DFT results

r²SCAN run on amorphous InGaZnO4 of low density (5.53 g/cm³), Zn atom (bonded to 5 O; 3.87 Å from the defect) at an O vacancy holding one H (charge -1; as H on metal; the missing O was bonded to 1 In, 1 Ga and 2 Zn; nearest metals Zn at 1.9 Å, Ga at 1.9 Å, In at 2.3 Å, Zn at 2.4 Å and Ga at 3.5 Å) (remark: such values missed their lab check; a learned potential made the glass; it may ionize in a larger cell; metals trap two of the electrons, and in HSE06 such forms are almost never as stable as charge +1) finished: QCC C_Q for Zn-67 = -30.4 MHz, electric field gradient asymmetry parameter = 0.88